Computed values

HCl* + O* → OH* + Cl* on Ni2Al3 (10-11), Al-terminated surface by rev-vdW-DF2 (remark: this method missed its lab check; the top lies below the separated reactants or products) → activation barrier from the separately adsorbed reactants -0.03 eV
clean Si(111)-2×2 with adatoms, band of the antisymmetric Si-Cl stretch of Cl bonded to Si (one mode per cell) at the reacting site after the step SiH2Cl2(g) → SiHCl2* + H* (at an adatom and the nearest rest atom (bare Si and bare Si)), simulation cell of 1.5 nm² by rev-vdW-DF2 (remark: the product may have lower forms) → harmonic wavenumber 537 cm-1
(101) surface of α-cristobalite SiO2 with 4.9 Q³ silanols/nm², band of the Si-O stretch of OH bonded to Hf and Si (mixed with the motion of the slab's own bonds; bend of OH bonded to Si; 2 modes per cell) at the reacting site after the step O-HfCl3* + N2H4 → O-HfCl2(NHNH2)* + HCl (earlier: HfCl4 binds at O-H and loses Cl as HCl), simulation cell of 1.6 nm² by PBEsol (remark: not checked against measurements; another conformer than in r2SCAN+rVV10; the product may have lower forms; less sure, as it couples to atoms that were held) → infrared intensity (per cell, field normal to the surface) 58 km/mol
zinc-blende InP in F-43m, Se on P's site next to a vacancy of In, charge -1, spin 1/2, about Cs symmetry, nucleus: P with 3 In at 2.51 to 2.53 Å, 4.02 Å from the atom with the most spin, mean of 2 alike by HSE06 (remark: the isotropic part lacks core polarization) → isotropic ³¹P hyperfine coupling a 57.0 MHz, axial ³¹P hyperfine coupling b (A∥ = a + 2b) 6.59 MHz
substitutional oxygen on the carbon site in the vicinity of the polar-face 4H-SiC/SiO2 interface, interface 2: SiO2 on the (000-1) C-polar face of 4H-SiC, site 6.2 Å into the 4H-SiC, 4 Si neighbours by HSE06 (remark: one site in one model) → net spin moment (charge state 0) 0.00 μB, length of the O atom's shortest bond, to Si (charge state 0) 1.662 Å, intrinsic atomic orbital (IAO) charge of the O atom (charge state 0) -0.89 e
IrAl in Pm-3m, Os migration by the vacancy mechanism, starting from Os on Al's site and a vacancy of Al, whose lowest pair has Os moved to Ir's site by RPBE on r2SCAN geometries (remark: the same calculation in r2SCAN missed its lab check; an upper bound) → activation energy of diffusion at a fixed vacancy concentration 1.54 eV
H3PO4-assisted SiF3-NHSiF3 + H2O reaction (aqueous Si–N cleavage, silicon nitride cluster model), extra explicit waters: 3, etchant: 1 M, mechanism: associative by LC-ωPBE-D3(BJ)/SMD//B3LYP-D4 (remark: this method missed its lab check; the change with temperature is unreliable; ωB97M-V's Si-N barriers are far below those from measured etch rates) → log10 of the Eyring rate per bond in s⁻¹ (80 °C, 1 mol/L of etchant) 6.3, log10 of the Eyring rate per bond in s⁻¹ (160 °C, 1 mol/L of etchant) 5.9
amorphous InGaZnO4 with 6.9 OH per nm², band of the symmetric Zn-O stretch of O bonded to Al and two Zn (mixed with the Zn-O stretch of OH bonded to two Zn; In-O stretch of OH bonded to Al and In; one mode per cell) at the reacting site after the step O-AlCl2* + H2O → O-AlCl(OH)* + HCl (earlier: AlCl3 monomer binds at O-H and loses Cl as HCl), 1.2 nm² cell by PBEsol (remark: not checked against measurements; one small patch, and a learned potential made the glass; the product may have lower forms; less sure, as it couples to atoms that were held) → infrared intensity (per cell, field normal to the surface) 37 km/mol